compound, method, remark, energy change on segregation from the lowest-energy site in bulk Rh (negative if energetically favourable) [eV]
O migration along the Σ9 (114)[1-10] symmetrical tilt grain boundary in fcc Rh, r2SCAN meta-GGA, this method missed its lab check, -1.23